First-principles data

- β-silicon nitride, C_Si–Ge_Si pair, N↑ − N↓ equivalent to 1 μB at q = -1 and 0 μB at q = -2: r²SCAN + one-dimensional multiphonon theory with HSE06 coupling (remark: such values missed their lab check badly, and real capture can be far faster) direct nonradiative multiphonon electron capture cross section at T = 300 K, initial charge state -1 4.4e-16 cm²
- 4H-silicon carbide, Ge_Si–V_Si pair, h-site Si next to h-site Si, N↑ − N↓ equivalent to 2 μB with defect charge 0 and 3 μB with defect charge -1, not the ground-state form but a metastable one at charge 0: r²SCAN + one-dimensional multiphonon theory with HSE06 coupling (remark: the same atoms are lower as another defect; may be a broken-symmetry spin state; the pair isn't bound at some charges; other routes probably dominate; such values missed their lab check badly, and real capture can be far faster) hole capture cross section by direct multiphonon emission at 300 K for the defect in charge state -1 1.1e-16 cm²
- zinc-blende GaAs (space group F-43m), Sn on As's site, net spin 1 μB at charge 0 and 0 μB at charge -1: DD-r²SCAN + one-dimensional multiphonon theory with HSE06 coupling (remark: from an extrapolated curve; near or past the s-wave limit, so it only shows fast capture; such values missed their lab check badly, and real capture can be far faster) hole capture cross section by direct multiphonon emission at 300 K for the defect in charge state -1 3.7e-14 cm²